Formula	Case	Theory	Remark	³¹P HFC A_xx (principal value of smallest magnitude) [MHz]	³¹P A-tensor principal component of second-largest magnitude [MHz]	Largest-magnitude principal value of the ³¹P hyperfine tensor [MHz]
cubic gallium(III) phosphide	Au-on-Ga substitution, charge -1, spin 1/2, about Cs symmetry, nucleus: P with 4 Ga at 2.36 to 2.38 Å, 3.85 Å from the atom with the most spin, mean of 2 alike	HSE06	the isotropic part lacks core polarization	24.8	25.5	63.4